Simulation summary

Be on Ce's site in ceria (CeO2) [Fm-3m] was studied in DFT (r2SCAN), where its beryllium Bader net charge at a total defect charge of +4 equals 1.76 e, its beryllium Bader net charge at a total defect charge of +3 equals 1.76 e, its beryllium Bader net charge at a total defect charge of +2 equals 1.76 e and its beryllium Bader net charge at a total defect charge of -2 equals 1.75 e.